Simulation summary

[LAK with a full core hole on r2SCAN geometries] amorphous Ga-Zn mixed oxide with a molar Ga-to-Zn ratio of 1:2, O atom (neighbours Ga at 1.95 Å (which has 4 O), Ga at 1.95 Å (4 O), Ga at 1.97 Å (3 O), Zn at 2.20 Å (4 O); 2.59 Å from the defect) at an O vacancy (charge 0; the missing O was bonded to 2 Ga and 2 Zn; nearest metals Ga at 1.6 Å, Ga at 1.7 Å, Zn at 2.6 Å, Zn at 2.8 Å and Zn at 3.3 Å), broadening = 1 eV, energy calibrated to expt. ZnO peak (remark: such values missed their lab check; a learned potential made the glass; includes a lasting rearrangement of the glass): oxygen K-edge photoabsorption onset (defined by σ reaching 0.25 Mb) = 533.29 eV, spectral centroid Ec of the oxygen K-edge absorption in the range 528 to 548 eV = 538.40 eV, E_peak of the O K-edge absorption (single peak) = 535.5 eV
[r2SCAN with a full core hole] low-density amorphous InGaZnO4 (5.24 g/cm³), O atom (neighbours Ga at 1.83 Å (which has 4 O), Ga at 1.85 Å (4 O), Zn at 1.94 Å (4 O)), pristine, quenched model 6, 1 eV broadening, energies calibrated against the measured ZnO peak (remark: such values missed their lab check; a learned potential made the glass): oxygen K-edge photoabsorption onset (defined by σ reaching 0.25 Mb) = 532.84 eV, spectral centroid Ec of the oxygen K-edge absorption in the range 528 to 548 eV = 538.70 eV, E_peak of the O K-edge absorption (single peak) = 536.6 eV
[r2SCAN with a full core hole] amorphous form of Ga2O3, O atom (neighbours Ga at 1.84 Å (which has 4 O), Ga at 1.84 Å (4 O), Ga at 1.90 Å (4 O)), defect-free, quenched sample 6, rearranged to a lower-energy structure, broadened by 1 eV, energy axis aligned to the experimental ZnO peak (remark: such values missed their lab check; a learned potential made the glass): oxygen K-edge photoabsorption onset (defined by σ reaching 0.25 Mb) = 533.41 eV, spectral centroid Ec of the oxygen K-edge absorption in the range 528 to 548 eV = 538.90 eV, E_peak of the O K-edge absorption (single peak) = 537.2 eV
[LAK with a full core hole on r2SCAN geometries] amorphous Ga-Zn mixed oxide with a molar Ga-to-Zn ratio of 5:1, hydroxyl's O at interstitial H (charge +1) (remark: such values missed their lab check; a learned potential made the glass; some sites include a lasting rearrangement of the glass): photon energy at which the O K-edge cross-section first reaches 0.25 Mb, averaged over the 4 sites bonded to 1 Ga and 1 Zn (1 eV broadening, calibrated to the measured ZnO peak) = 533.73 eV, 33-site mean of the normalised first moment M1/M0 of the O K-edge XAS (528–548 eV integration window, 1 eV broadening, calibrated against the measured ZnO peak) = 539.68 eV, center of gravity of the O K-edge absorption spectrum between 528 and 548 eV (broadened by 1 eV, calibrated against the measured peak of ZnO, lowest of 33 sites) = 539.09 eV, O K-edge absorption centroid (528–548 eV, 1 eV broadening, calibrated to the measured ZnO peak, maximum over 33 sites) = 540.17 eV, 1σ scatter in the centre of gravity of the oxygen K-edge absorption among 33 sites = 0.30 eV, site-averaged O K-edge XANES centroid for O coordinated by 2 Ga (24 sites, range 528–548 eV, broadening 1 eV, aligned to the experimental ZnO peak) = 539.76 eV
[r2SCAN with a full core hole] amorphous In-Zn mixed oxide with a molar In-to-Zn ratio of 1:1, O atom (neighbours Zn at 1.99 Å (which has 4 O), Zn at 1.99 Å (4 O), In at 2.16 Å (5 O), In at 2.17 Å (6 O)), pristine, quenched model 6, 1 eV broadening, energies calibrated against the measured ZnO peak (remark: such values missed their lab check; a learned potential made the glass): oxygen K-edge photoabsorption onset (defined by σ reaching 0.25 Mb) = 531.81 eV, spectral centroid Ec of the oxygen K-edge absorption in the range 528 to 548 eV = 538.57 eV, oxygen K-edge absorption peak energy (1st of 2 peaks) = 534.0 eV, O K-edge absorption peak energy (2nd of 2 peaks) = 537.9 eV
[r2SCAN with half a core hole] a-InGaZnO (In:Ga:Zn = 2:2:1), O atom (neighbours Ga at 1.89 Å (which has 5 O), Zn at 2.01 Å (5 O), In at 2.07 Å (6 O), In at 2.15 Å (6 O)), pristine, quenched model 5, 1 eV broadening, energies calibrated against the measured ZnO peak (remark: such values missed their lab check; a learned potential made the glass): oxygen K-edge photoabsorption onset (defined by σ reaching 0.25 Mb) = 532.28 eV, spectral centroid Ec of the oxygen K-edge absorption in the range 528 to 548 eV = 539.26 eV, oxygen K-edge absorption peak energy (1st of 3 peaks) = 534.8 eV, O K-edge absorption peak energy (2nd of 3 peaks) = 539.1 eV, energy of the 3rd of 3 peaks in the O K-edge XAS spectrum = 542.7 eV
[r2SCAN with a full core hole] amorphous In-Ga mixed oxide with a molar In-to-Ga ratio of 3:1, random O atom, defects: none (remark: such values missed their lab check; a learned potential made the glass): mean O K-edge absorption onset over the 11 sites bonded to 3 In (cross-section threshold 0.25 Mb, 1 eV broadening, calibrated to the measured ZnO peak) = 531.39 eV, photon energy at which the O K-edge cross-section first reaches 0.25 Mb, averaged over the 16 sites bonded to 3 In and 1 Ga (1 eV broadening, calibrated to the measured ZnO peak) = 532.11 eV, mean O K-edge absorption onset over the 11 sites bonded to 4 In (cross-section threshold 0.25 Mb, 1 eV broadening, calibrated to the measured ZnO peak) = 531.63 eV, photon energy at which the O K-edge cross-section first reaches 0.25 Mb, averaged over the 8 sites bonded to 1 In and 2 Ga (1 eV broadening, calibrated to the measured ZnO peak) = 532.29 eV, 64-site mean of the normalised first moment M1/M0 of the O K-edge XAS (528–548 eV integration window, 1 eV broadening, calibrated against the measured ZnO peak) = 538.38 eV, center of gravity of the O K-edge absorption spectrum between 528 and 548 eV (broadened by 1 eV, calibrated against the measured peak of ZnO, lowest of 64 sites) = 537.93 eV
[LAK with a full core hole on r2SCAN geometries] amorphous Ga-Zn oxide (Ga:Zn = 1:1), O atom (neighbours Zn at 1.90 Å (which has 5 O), Zn at 1.94 Å (4 O), Zn at 1.95 Å (4 O)), defect-free, quenched sample 5, 1 eV broadening, energy scale calibrated to ZnO's measured peak (remark: such values missed their lab check; a learned potential made the glass): oxygen K-edge photoabsorption onset (defined by σ reaching 0.25 Mb) = 531.54 eV, spectral centroid Ec of the oxygen K-edge absorption in the range 528 to 548 eV = 538.38 eV, oxygen K-edge absorption peak energy (1st of 4 peaks) = 534.5 eV, O K-edge absorption peak energy (2nd of 4 peaks) = 537.4 eV, energy of the 3rd of 4 peaks in the O K-edge XAS spectrum = 540.3 eV, position of the 4th of 4 absorption peaks at the O K edge = 544.0 eV